Compound	Space group	Functional	DOS at the Fermi level [per eV per atom]
CuNi	No. 164	r²SCAN	0.88
RhPt6Au	P4/mmm	r²SCAN	1.02
MoVTa	No. 129	r²SCAN	1.03
Zn4Pd4Zr3	No. 71	r²SCAN	0.65
Y2AuSi	P21/m	r²SCAN	0.75
InMg5Sc2	No. 38	r²SCAN	0.58
NiUC2	No. 129	r²SCAN	0.28
AlPt2Ca	No. 194	r²SCAN	0.35
InMn4Zr5	No. 123	r²SCAN	0.69
Y2PdAl6	P-3m1	r²SCAN	0.41
GaPdZr2	No. 38	r²SCAN	0.84
Al4V2Nb	No. 139	r²SCAN	0.53
La6Ge2Te3S	No. 12	r2SCAN+rVV10	0.37
Y4SbPS2	No. 10	r²SCAN	0.35
YCoGa5	P4/mmm	r²SCAN	0.26
Hf12TiAl3	P4/mmm	r²SCAN	0.94